First-principles data

At the DFT-HSE06 level, trigonal TiZr6Bi [P3, No. 143] shows a calculated band gap of 0.00 eV.

According to DFT-PBEsol, trigonal CaRhO6Br [P312, No. 149] ((0001) plane strained biaxially by +2.4%) has a calculated smallest direct gap of 0.422 eV.

At the DFT-PBEsol level, LiNbS3 [R-3] shows an elastic Debye temperature of 330.7 K.

According to DFT-PBEsol, orthorhombic molybdenum diarsenide [Cmc2_1, No. 36] (under 3 GPa) has a density of states within about 0.2 eV of the Fermi level of 0.193 states/eV per atom.

At the DFT-PBEsol level, In2NbBr6 [C2/m] shows a formation energy of -0.90 eV/atom.

At the optPBE-vdW level, rhombohedral Ga4SbBi3 [R3m, No. 160] (+3.38% [1-100]/[0001] shear strain) shows a density of states within about 0.2 eV of the Fermi level of 0.088 states/eV per atom.

According to DFT-PBEsol, hexagonal ScPd2Al3 [P6/mmm, No. 191] has a calculated band gap of 0.00 eV.

According to PBEsol+DMFT, orthorhombic CaMg2MnSe4 [Fmmm, No. 69] has a largest lasting moment of a d shell in the paramagnet of 4.809 μB and a largest instantaneous moment of a d shell of 4.829 μB.